DFT (r2SCAN) gives Ba1 Be1 Ca1 Sb2 (Cmc2_1, orthorhombic) a lowest q = 0 optical phonon frequency ν_opt (minus sign if imaginary) of 54.26 1/cm.
DFT (r2SCAN) gives ordered Cd0.25Mg0.75Se (Pmm2, orthorhombic) a lowest q = 0 optical phonon frequency ν_opt (minus sign if imaginary) of 47.74 1/cm, an average high-frequency dielectric constant of 4.682 and a static refractive index n(0) averaged over directions of 2.164.
DFT-PBEsol gives ordered Si0.5Ge0.5 (C2/m, monoclinic) a lowest q = 0 optical phonon frequency ν_opt (minus sign if imaginary) of 72.51 1/cm, an average κL at 300 K of 48.52 W/mK and a mean phonon thermal conductivity κph at 300 K, excluding phonon-isotope scattering of 54.57 W/mK.
DFT (r2SCAN) predicts that Cd1 In6 W3 Zn2 (Fmmm, orthorhombic) (fixed W3Zn2CdAl6 cell) has a lowest q = 0 optical phonon frequency ν_opt (minus sign if imaginary) of 71.00 1/cm.
DFT-PBEsol gives Be1 Se2 Zn1 (I-42d, tetragonal) (+3% [110]/[001] shear strain) a lowest q = 0 optical phonon frequency ν_opt (minus sign if imaginary) of 84.78 1/cm, an average high-frequency dielectric constant of 6.735 and a static refractive index n(0) averaged over directions of 2.595.
DFT (r2SCAN) predicts that Cu2 P2 Pb1 Sr1 (P-3m1, trigonal) has a lowest q = 0 optical phonon frequency ν_opt (minus sign if imaginary) of 50.91 1/cm.
hybrid DFT (HSE06) gives Nb1 Ti1 Zn2 (P4/mmm, tetragonal) (uniaxial strain ε = -1% along [100]) a lowest q = 0 optical phonon frequency ν_opt (minus sign if imaginary) of 163.3 1/cm.
DFT-PBEsol predicts that Mg1 O1 Sc2 (R3m, rhombohedral) has a lowest q = 0 optical phonon frequency ν_opt (minus sign if imaginary) of 112.2 1/cm, a phonon resistivity ρph perpendicular to c at T = 300 K of 31.12 μΩ cm, a phonon contribution to the c-axis resistivity at 300 K of 80.36 μΩ cm, an electron-phonon coupling strength λ of 0.391 and an average distance an electron travels between collisions at 300 K of 4.322 nm.
DFT-PBEsol gives rhombohedral Sb (R-3m) (+0.5% biaxial strain in the (11-20) plane) a lowest q = 0 optical phonon frequency ν_opt (minus sign if imaginary) of 92.13 1/cm.
hybrid DFT (HSE06) predicts that Sc3AlO (P63/mmc) has a lowest q = 0 optical phonon frequency ν_opt (minus sign if imaginary) of 106.7 1/cm.
hybrid DFT (HSE06) predicts that Ba2 Cu1 Ni1 O4 (C2/m, monoclinic) has a lowest q = 0 optical phonon frequency ν_opt (minus sign if imaginary) of 25.23 1/cm.
PET-OMat-S (machine-learned potential) predicts that Pt2 Rh1 Sc1 (P4/mmm, tetragonal) (uniaxial strain ε = -1% along [100]) has a lowest q = 0 optical phonon frequency ν_opt (minus sign if imaginary) of 116.5 1/cm.